Hg3STe2 [Imm2]; DFT-LDA; formation enthalpy -0.2 eV/atom
tetragonal Ti2MoSi [P4_2/mmc, tetragonal]; BEEF-vdW (remark: doubtful: it includes the strain energy of another functional's geometry); formation enthalpy -0.4 eV/atom
cubic TiPtCu4 [F-43m, cubic]; WC; formation enthalpy -0.3 eV/atom
monoclinic CuCdI3 [C2/m, monoclinic]; HSE06+D3(BJ); formation enthalpy -0.8 eV/atom
orthorhombic Mg3ZnSTe3 [Pmm2, orthorhombic]; r²SCAN; formation enthalpy -1.1 eV/atom
tetragonal ScNb2Zn [P4/mmm, tetragonal]; HSE; formation enthalpy 0.0 eV/atom
LiSi2As3 [Imm2]; HSE; formation enthalpy -0.3 eV/atom
rhombohedral RbGeP [R3m, rhombohedral]; r²SCAN; formation enthalpy -0.3 eV/atom